Calculated properties

Q: What does r2SCAN meta-GGA give for Sn2AuPd2 (P3m1, no. 156)?
A: The heat of formation is -0.36 eV/atom.

Q: What does r2SCAN meta-GGA give for Ti4O (Pmmm, no. 47)?
A: The bulk elastic modulus is 145 GPa.